DFT results

## a-In-Ga-Zn-O (In:Ga:Zn = 1:1:2) containing an F_i defect, at a site where it rests at charge -1 as a fluoride ion, with F bonded to Zn at 2.00 Å, Zn at 2.39 Å, In at 2.49 Å, Fermi level at the conduction band minimum, against ½F2
DD-PBE0 results
remark: a learned potential made the glass; not checked against measurements; one site in one model
E^f (q = -1): -3.46 eV